ωB97M-V//ωB97X-D3(BJ) run on gaseous Pd(O2CH), name: (formato)palladium (remark: not checked against measurements) finished: vertical ionisation energy (VIE) = 9.54 eV, IP_ad = 9.14 eV, EA (adiabatic, to the rearranged anion) = 1.49 eV, vertical electron detachment energy of the rearranged anion = 1.99 eV
PBE0-D3(BJ) run on gas-phase reaction ZnHBr → ZnBr + H finished: bond strength as the dissociation enthalpy at T = 298 K = 313.4 kJ/mol, reaction entropy ΔSr (298 K, 1 bar) = 115 J/(mol K)
r²SCAN + Boltzmann transport with a constant mean free path run on SrZnSb2 (Pnma), r2SCAN structure, axes b < c < a (remark: not checked against measurements; without dispersion, so weakly bound layers or chains may lie too far apart; its Fermi surface is small, so slight doping could change this greatly) finished: orbital contribution to the transverse MR ratio (3-axis avg., B·λ = 100 T·nm) = 12 %, orbital contribution to the transverse MR ratio (3-axis avg., B·λ = 1000 T·nm) = 230 %, three-axis-averaged longitudinal orbital magnetoresistance at Bλ = 100 T·nm = 1.8 %, three-axis-averaged longitudinal orbital magnetoresistance at Bλ = 1000 T·nm = 19 %
r²SCAN run on Tl2Au (I4/mcm), r2SCAN structure finished: Sharvin conductance per unit area through the (001) plane = 0.403 ×10¹⁵ S/m², Sharvin conductance per unit area through the (100) plane = 0.456 ×10¹⁵ S/m², Sharvin conductance per unit area through the (110) plane = 0.459 ×10¹⁵ S/m², Sharvin conductance per unit area through the (101) plane = 0.414 ×10¹⁵ S/m², Sharvin conductance per unit area through the (111) plane = 0.427 ×10¹⁵ S/m²
r²SCAN+rVV10 run on GaEt3 adsorbed on bare α-Al2O3(0001), coverage 0.73 per nm², intact (remark: at best metastable, as a reacted form is lower in r2SCAN+rVV10) finished: surface distortion energy = 0.85 eV, adsorbate strain energy (distortion/interaction analysis) = 1.70 eV, adsorbate-slab interaction energy, excluding deformation energies = -4.77 eV, adsorption energy contribution from nonlocal vdW correlation = -0.68 eV
ωB97X-D3(BJ) run on gaseous WO2(NH2), name: amidodioxotungsten finished: Hirshfeld charge q(W) = 0.75 e, net charge on each O atom from Hirshfeld population analysis = -0.37 e, amido ligand charge (Hirshfeld) = -0.02 e, unpaired spin population on tungsten from Hirshfeld analysis = 0.98, per-atom O Hirshfeld spin population = 0.01, Hirshfeld spin on NH2 = 0.01
r²SCAN (VASP) run on elemental silicon (Si) (Fd-3m), N_Si at the (111) extrinsic stacking fault, charge +1 finished: nitrogen Bader net charge at the nearest site to the fault plane = -2.1 e, minimum N–Si separation for the site nearest the fault plane = 2.021 angstrom, off-center displacement of N at the site closest to the fault plane = 0.00 angstrom, net atomic charge of N from Bader analysis, far from the fault = -2.1 e, shortest nearest-neighbour distance d(N–Si) at a site remote from the fault = 2.022 angstrom, off-site shift Δr(N) at a site remote from the fault = 0.00 angstrom
HSE06 (partly with r²SCAN force constants) + T-matrix and Boltzmann transport run on wurtzite beryllia (P63mc), N_O, charge -1, no free-carrier scattering, 1e20 defects/cm³ (remark: the same calculation in r2SCAN missed its lab check on dopants that give free carriers; the change in the bonds probably reaches beyond the atoms calculated) finished: mean phonon-defect scattering rate τ⁻¹ at 3 THz from the mass perturbation VM alone = 0.0022 ns⁻¹, mean phonon-defect scattering rate τ⁻¹ at 4 THz from the mass perturbation VM alone = 0.0071 ns⁻¹, mean phonon-defect scattering rate τ⁻¹ at 6 THz from the mass perturbation VM alone = 0.038 ns⁻¹, mean phonon-defect scattering rate τ⁻¹ at 8 THz from the mass perturbation VM alone = 0.13 ns⁻¹, mean phonon-defect scattering rate τ⁻¹ at 12 THz from the mass perturbation VM alone = 1.2 ns⁻¹, mean phonon-defect scattering rate τ⁻¹ at 16 THz from the mass perturbation VM alone = 1.8 ns⁻¹
HSE06-D3(BJ)//r²SCAN+rVV10 run on non-crystalline SiO2 with 4.1 surface OH groups per square nanometer, reaction O-H* + SiH3(NiPr2) → O-SiH3* + HNiPr2 (SiH3(NiPr2) = (diisopropylamino)silane), 1.45 nm² cell (remark: not checked against measurements; one patch of a glass that a learned potential made; the reference surface relaxed to a lower form; the slab has a lower form) finished: adsorbed-product state energy with respect to the isolated reactants = -1.21 eV, E(separated products) − E(separated reactants) = -0.69 eV, energy of desorption of the volatile product = 0.51 eV
r²SCAN+rVV10 run on unsupported 4-cation-layer (001) slab cleaved from ferroelectric o-HfO2 (Pca21), polar axis c, with 2 × (O replaced by 2 F) on each face per 26 Å² cell, faces named by its polarization as cut (remark: not checked against measurements; the film left that phase as it relaxed, and what it became depends on the search) finished: cation layer 1–2 spacing change vs. bulk (layer 1 at the positive polar face) = 11.5 %, cation layer 2–3 spacing change vs. bulk (layer 1 at the positive polar face) = -8.0 %, cation layer 3–4 spacing change vs. bulk (layer 1 at the positive polar face) = 11.5 %
PBEsol run on Pb-substituted anatase TiO2 with 1 Pb on the Ti sublattice and 1 vacancy on the O sublattice per 12 f.u., lowest arrangement found, stress-free, space group P1, the ideal anatase cell's axes a ≤ b, single domain at 0 K and fixed strain (remark: the same calculation in r2SCAN+rVV10 missed its lab check; the anatase cell is partly reconstructed) finished: average static permittivity ⟨εs⟩ = 38.0, static dielectric constant along a = 38.7, static dielectric constant along b = 47.2, static k value in the c direction = 28.1
RPBE run on Al self-diffusion along the Σ11 (332)[1-10] symmetric tilt grain boundary in fcc Al (remark: the same calculation in r2SCAN missed its lab check) finished: formation energy of an Al vacancy, E_f^vac = 0.46 eV, energy required to form an Al self-interstitial = 0.45 eV